Simulation summary

HSE12 run on BaSrZnAl(11-20) slab (R3m), 8.9 Å film finished: density of electronic states g(E) within roughly 0.2 eV on either side of the Fermi level = 0.772 states/eV per atom
DFT-LDA run on NbCr (Pm-3m), (110) surface, 6.5 Å film finished: density of electronic states g(E) within roughly 0.2 eV on either side of the Fermi level = 1.385 states/eV per atom, spin polarisation in the vicinity of the Fermi level = 3.11 %, maximum site-projected spin moment = 1.553 μB
rev-vdW-DF2 run on V4Rh (C2/m), (001) surface, 13.1 Å film finished: density of electronic states g(E) within roughly 0.2 eV on either side of the Fermi level = 1.101 states/eV per atom
vdW-DF2 run on LaCoPdSb2 (P4/nmm), (110) surface, 9.0 Å film finished: density of electronic states g(E) within roughly 0.2 eV on either side of the Fermi level = 0.724 states/eV per atom
HSE run on Nb4MoGe3(101) slab (I4/mcm), 4.5 Å film finished: density of electronic states g(E) within roughly 0.2 eV on either side of the Fermi level = 0.462 states/eV per atom
HSE run on Sr3MgIn2, (110)-cut slab, about 9 Å thick finished: density of electronic states g(E) within roughly 0.2 eV on either side of the Fermi level = 0.803 states/eV per atom
optB86b-vdW run on titanium monoselenide(11-20) slab (P-6m2), 11.8 Å film finished: density of electronic states g(E) within roughly 0.2 eV on either side of the Fermi level = 0.638 states/eV per atom
r²SCAN run on PuRu(110) slab (Pm-3m), 9.4 Å film (remark: doubtful) finished: density of electronic states g(E) within roughly 0.2 eV on either side of the Fermi level = 1.303 states/eV per atom, spin polarisation in the vicinity of the Fermi level = 47.51 %, maximum site-projected spin moment = 5.168 μB
HSE run on TbTi2Ga4 (I4/mmm), (101) surface, 4.2 Å film finished: density of electronic states g(E) within roughly 0.2 eV on either side of the Fermi level = 0.442 states/eV per atom, spin polarisation in the vicinity of the Fermi level = -4.15 %, maximum site-projected spin moment = 6.028 μB
GGA-PBEsol run on NiAl4 (I4/mmm), (110) surface, 5.9 Å film (remark: doubtful) finished: density of electronic states g(E) within roughly 0.2 eV on either side of the Fermi level = 0.461 states/eV per atom
GGA-PBEsol run on Zr2Ge, (100)-cut slab, about 10 Å thick, with Ti for the outermost Zr finished: density of electronic states g(E) within roughly 0.2 eV on either side of the Fermi level = 1.131 states/eV per atom, spin polarisation in the vicinity of the Fermi level = 3.96 %, maximum site-projected spin moment = 0.374 μB
r²SCAN run on PtNi2, (010)-cut slab, about 11 Å thick, with Co for the outermost Ni finished: density of electronic states g(E) within roughly 0.2 eV on either side of the Fermi level = 0.977 states/eV per atom, spin polarisation in the vicinity of the Fermi level = -78.43 %, maximum site-projected spin moment = 2.244 μB
GGA-PBEsol run on BaRh2B2(101) slab (I4/mmm), 7.3 Å film (remark: doubtful) finished: density of electronic states g(E) within roughly 0.2 eV on either side of the Fermi level = 0.380 states/eV per atom
DFT-LDA run on HfMoSi4(110) slab (P4/mmm), 6.8 Å film finished: density of electronic states g(E) within roughly 0.2 eV on either side of the Fermi level = 0.665 states/eV per atom
vdW-DF2 run on YSc2Cu (Cmcm) finished: density of electronic states g(E) within roughly 0.2 eV on either side of the Fermi level = 1.209 states/eV per atom
r²SCAN run on NiCu2Zn3(110) slab (P4/mmm), 7.6 Å film finished: density of electronic states g(E) within roughly 0.2 eV on either side of the Fermi level = 0.415 states/eV per atom